First-principles data

| compound | space group | functional | heat of formation [eV/atom] |
|---|---|---|---|
| MoNi₃Ru₃Ti | P4mm | MACE-MPA-0 (machine-learned potential) | -0.18 |